r2SCAN meta-GGA run on ordered Na₀.₅Li₀.₅BaBS₃ (No. 14), temperature: 300 finished: lattice thermal conductivity along c at 300 K by the Boltzmann equation in r2SCAN = 0.73 W/(m K)